{"compound": "gaseous IrOF2", "system": "name: difluorooxoiridium", "method": "binary-encounter-Bethe (BEB) theory on Hartree-Fock orbitals with an ωB97M-V threshold", "remark": "not checked against measurements; Hartree-Fock's electronic state may differ from DFT's", "total ionisation cross section σ_ion for 100 eV electrons [Å²]": 7.36, "total ionisation cross section σ_ion for 200 eV electrons [Å²]": 6.67, "total ionisation cross section σ_ion for 500 eV electrons [Å²]": 4.37, "total ionisation cross section σ_ion for 1000 eV electrons [Å²]": 2.78}
{"compound": "the reaction SiCl3I* → SiCl2I* + Cl* on Si-terminated NbSi2(10-12)", "method": "rev-vdW-DF2", "remark": "further bonds break past the saddle", "breaking Cl-Si bond distance at the TS [angstrom]": 2.24, "magnitude of the imaginary frequency at the transition state in the rigid-slab approximation [cm^-1]": 67, "transition-state net Bader charge of the adsorbate [e]": -0.57, "E_ZPE(TS) − E_ZPE(IS) [eV]": -0.04}